First-principles data

compound; method; remark; result
Bi2TeO6(110) on a Mg4Ta2O9(0001) substrate; r2SCAN+rVV10 with HSE06 band edges; -; "band offset VBM(Bi2TeO6) − VBM(Mg4Ta2O9) 0.497 eV; band offset CBM(Bi2TeO6) − CBM(Mg4Ta2O9) -2.42 eV"
BeTe(100) on a BaWO4(001) substrate; r2SCAN+rVV10 with HSE06 band edges; -; "band offset VBM(BeTe) − VBM(BaWO4) 4.68 eV; band offset CBM(BeTe) − CBM(BaWO4) 0.849 eV"
Sb2TeSe2(0001) on a hexagonal MoTe2(0001) substrate, fit 2; r2SCAN+rVV10 with HSE06 band edges; -; "band offset VBM(Sb2TeSe2) − VBM(MoTe2) 0.0587 eV; band offset CBM(Sb2TeSe2) − CBM(MoTe2) -0.646 eV"
R-3m CuRhO2(10-14) on R-3c In5Cl9(10-11); r2SCAN+rVV10 with HSE06 band edges; -; "band offset VBM(CuRhO2) − VBM(In5Cl9) 1.65 eV; band offset CBM(CuRhO2) − CBM(In5Cl9) 0.260 eV"
InGaZnO4(11-20) on a ScBO3(10-11) substrate; r2SCAN+rVV10 with HSE06 band edges; -; "band offset VBM(InGaZnO4) − VBM(ScBO3) 1.04 eV; band offset CBM(InGaZnO4) − CBM(ScBO3) -2.29 eV"
MgSiN2(010) on a WS2(0001) substrate; r2SCAN+rVV10 with HSE06 band edges; -; "band offset VBM(MgSiN2) − VBM(WS2) -0.906 eV; band offset CBM(MgSiN2) − CBM(WS2) 3.18 eV"
P-4m2 InGaSb2(100) [zincblende (110)] on R-3 MgPSe3(0001); r2SCAN+rVV10 with HSE06 band edges; -; "band offset VBM(InGaSb2) − VBM(MgPSe3) 2.25 eV; band offset CBM(InGaSb2) − CBM(MgPSe3) -0.642 eV"
Pm-3m KTaO3(110) on I-42d CuInSe2(110); r2SCAN+rVV10 with HSE06 band edges; -; "band offset VBM(KTaO3) − VBM(CuInSe2) -2.87 eV; band offset CBM(KTaO3) − CBM(CuInSe2) -0.178 eV"
SrCuAs(10-10) on a BaSnO3(110) substrate, fit 3; r2SCAN+rVV10 with HSE06 band edges; -; "band offset VBM(SrCuAs) − VBM(BaSnO3) 3.16 eV; band offset CBM(SrCuAs) − CBM(BaSnO3) 1.10 eV"
I4/mmm Ba2ZrO4(001) on P63/mmc MoSe2(0001); r2SCAN+rVV10 with HSE06 band edges; -; "band offset VBM(Ba2ZrO4) − VBM(MoSe2) 0.0852 eV; band offset CBM(Ba2ZrO4) − CBM(MoSe2) 3.29 eV"
CuRhO2(01-12) on a hexagonal MoTe2(0001) substrate; r2SCAN+rVV10 with HSE06 band edges; -; "band offset VBM(CuRhO2) − VBM(MoTe2) -0.0526 eV; band offset CBM(CuRhO2) − CBM(MoTe2) 1.03 eV"
InSe(0001) [P63/mmc] on a hexagonal CdS(10-10) substrate; r2SCAN+rVV10 with HSE06 band edges; -; "band offset VBM(InSe) − VBM(CdS) 0.359 eV; band offset CBM(InSe) − CBM(CdS) -0.711 eV"
cubic ZnS(110) on a ZnSe2(110) substrate; r2SCAN+rVV10 with HSE06 band edges; -; "band offset VBM(ZnS) − VBM(ZnSe2) -1.37 eV; band offset CBM(ZnS) − CBM(ZnSe2) 0.383 eV"
KSmS2(10-14) on a hexagonal MoTe2(0001) substrate, fit 2; r2SCAN+rVV10 with HSE06 band edges; 4f levels left out; "band offset VBM(KSmS2) − VBM(MoTe2) -0.458 eV; band offset CBM(KSmS2) − CBM(MoTe2) 1.42 eV"
Si(100) on a PtS(110) substrate, fit 2; r2SCAN+rVV10 with HSE06 band edges; -; "band offset VBM(Si) − VBM(PtS) 0.387 eV; band offset CBM(Si) − CBM(PtS) -0.0637 eV"
Rb2Se3(010) on a Si(110) substrate, fit 4; r2SCAN+rVV10 with HSE06 band edges; -; "band offset VBM(Rb2Se3) − VBM(Si) -0.715 eV; band offset CBM(Rb2Se3) − CBM(Si) -0.286 eV"